{"formula": "HgPb2F6", "sg": "P2_1/c, no. 14", "xc": "GGA-PBEsol", "formation energy per atom [eV per atom]": -2.03}
{"formula": "CuLuTe2", "sg": "R3m, no. 160", "xc": "HSE06", "theoretical E_gap [eV]": 1.01}
{"formula": "V2AuS4", "sg": "Imm2, no. 44", "xc": "r²SCAN", "magnetization M [μB per atom]": 0.00}
{"formula": "HAsO3", "sg": "P1", "xc": "r²SCAN", "magnetization M [μB per atom]": 0.00}
{"formula": "1T-manganese dioxide", "sg": "P-3m1, no. 164", "xc": "r²SCAN", "crystallographic density Dx [g cm⁻³]": 4.37, "decomposition energy ΔEd (compound minus competing phases) [meV per atom]": 72, "cohesive energy per atom [eV per atom]": 4.91, "experiment": "MnO2 (phase not stated): cohesive energy = 1299.1 kJ/mol (enthalpy of atomisation at 298 K); MnO2 (rutile, P42/mnm): density = 5.026 g/cm³"}
{"formula": "Be6C16N3", "sg": "Cmmm, no. 65", "case": "without spin polarization", "xc": "r²SCAN", "formation energy per atom [eV per atom]": -0.02}
{"formula": "K2LiAlH6", "sg": "R-3m", "xc": "r²SCAN", "crystallographic density Dx [g cm⁻³]": 1.62, "decomposition energy ΔEd (compound minus competing phases) [meV per atom]": -21, "cohesive energy per atom [eV per atom]": 2.46, "experiment": "density = 1.571 g/cm³"}
{"formula": "ordered Sn0.75Ge1.25O3", "sg": "R3, no. 146", "xc": "r²SCAN", "magnetization M [μB per atom]": 0.00}
{"formula": "Eu2CsBr4Cl", "sg": "I4/mcm, no. 140", "xc": "r2SCAN+rVV10, under hydrostatic pressure", "bulk modulus under hydrostatic pressure [GPa]": 19}
{"formula": "HfMoO7Se", "sg": "P1, no. 1", "xc": "r2SCAN+D4", "formation energy per atom [eV per atom]": -2.21}
{"formula": "KMnSb", "sg": "P4/nmm", "xc": "r2SCAN+rVV10", "crystallographic density Dx [g cm⁻³]": 4.13, "decomposition energy ΔEd (compound minus competing phases) [meV per atom]": -165, "cohesive energy per atom [eV per atom]": 2.94}
{"formula": "H2BrClO5", "sg": "Cm, no. 8", "xc": "r2SCAN+D4", "magnetization M [μB per atom]": 0.00}
{"formula": "SrCo3O6", "sg": "Cm", "xc": "r2SCAN+U", "magnetization M [μB per atom]": 0.00}
{"formula": "BaCdOS", "sg": "Pnma", "xc": "r²SCAN", "magnetization M [μB per atom]": 0.00}
{"formula": "ordered In0.5Al0.5S", "sg": "Fdd2, no. 43", "xc": "GGA-PBE", "crystallographic density Dx [g cm⁻³]": 3.35, "decomposition energy ΔEd (compound minus competing phases) [meV per atom]": 47, "cohesive energy per atom [eV per atom]": 3.72}
{"formula": "LiFePd2", "sg": "Fm-3m", "xc": "GGA-PBE", "volume per atom [Å3/atom]": 13.8}